First-principles data

* m-WO₃(001)-supported W_5 cluster (bare support), lowest flat-lying form: r²SCAN+rVV10 (remark: an atom lies within the surface; the flat form isn't level) closest W···W contact within the cluster 2.37 Å, shortest distance to a surface O atom 1.94 Å, Q_Bader of the cluster 4.15 e, net Hirshfeld spin moment of the cluster 0.2 Bohr magnetons, metal–support adhesion energy of the whole cluster, with the free cluster held in its adsorbed shape (positive if bound) 13.44 eV
* W_6 on clean RuAl(110), lowest heaped or upright form: PBEsol closest W···W contact within the cluster 2.39 Å, shortest distance to a surface Ru atom 2.42 Å, Q_Bader of the cluster 0.04 e, net Hirshfeld spin moment of the cluster 0.0 Bohr magnetons, metal–support adhesion energy of the whole cluster, with the free cluster held in its adsorbed shape (positive if bound) 19.28 eV